First-principles data

- C$_{12}$H$_{16}$Br$_{2}$CuN$_{8}$ (space group No. 15): hybrid DFT (HSE06) sizes of the largest moments within atomic spheres (Cu) 0.72 μB
- AgSnGe$_{2}$Se$_{4}$ (space group No. 42): DFT (r2SCAN) reflectance (450 nm) 54 %, reflectance (550 nm) 50 %, reflectance (633 nm) 50 %, reflectance (650 nm) 50 %
- BaLaAgTeS$_{2}$ (space group No. 63): r2SCAN+rVV10 hole mass (along a) 0.27 m_e, hole mass (along c) 1.5 m_e, hole mass (along b) 42 m_e
- GdPtSbO$_{6}$ (space group No. 149): DFT (r2SCAN) field gradient Vzz (Gd) -8.92 ×10²¹ V/m², field gradient's asymmetry (Gd) 0.00, quadrupole coupling size (Gd) 274 MHz, highest NQR line (Gd) 137 MHz, field gradient Vzz (Sb) 6.18 ×10²¹ V/m², field gradient's asymmetry (Sb) 0.00
- Ca$_{3}$SnTe$_{4}$ (space group No. 123): r2SCAN+rVV10 electron mass (in the ab plane) 0.12 m_e, electron mass (along c) 2.7 m_e
- Cu$_{3}$NbTe$_{2}$S$_{2}$ (space group No. 35): DFT (r2SCAN) electrons per atom (filled shells, Te 5p) 4.4, band centre from the valence band top (filled shells, Te 5p) -2.84 eV, electrons per atom (filled shells, S 3p) 4.6, band centre from the valence band top (filled shells, S 3p) -3.97 eV
- Ru5GaAl4 (space group P4/mmm): DFT (r2SCAN) reflectance (450 nm) 36 %, reflectance (550 nm) 22 %, reflectance (633 nm) 60 %, reflectance (650 nm) 69 %
- SmCuGa$_{3}$ (space group No. 107): DFT (r2SCAN) wavelength (dip in reflectance) 690 nm, reflectance (dip in reflectance) 54 %
- CaPuTiO$_{6}$ (space group No. 163): hybrid DFT (HSE06) calculated band gap 2.5 eV
- C$_{16}$H$_{14}$N$_{2}$O$_{4}$ (space group No. 2): r2SCAN+rVV10 energy above hull 215 meV/atom, cohesive energy 5.14 eV/atom, density 1.51 g/cm³
- SrLa2Pt (space group R3m): DFT (r2SCAN) net moment 0.1 μB/atom
- PtScF6 (space group P-1): DFT (r2SCAN) gap slope with pressure -10.9 meV/GPa, calculated gap slope with log volume 0.22 eV, calculated least direct gap slope with log volume 0.22 eV, log moment slope with log volume -0.02, hydrostatic bulk modulus 20.5 GPa